Calculations on NiAlPt [P3m1] with RPA@PBEsol (remark: doubtful: it includes the strain energy of another functional's geometry) yield a formation energy of -0.37 eV per atom.